Calculated properties

compound & theory & remark & log10 of the rate constant for desorption in s⁻¹ at 200 °C & log10 of the rate constant for desorption in s⁻¹ at 300 °C & log10 of the rate constant for desorption in s⁻¹ at 400 °C \\
\hline
AlH(CH3)F on the Al/Rh-terminated (110) surface of RhAl & detailed balance with unit sticking on r²SCAN+rVV10//rev-vdW-DF2 & the same calculation in rev-vdW-DF2 missed its lab check on binding energies & -14.7 & -9.2 & -5.3 \\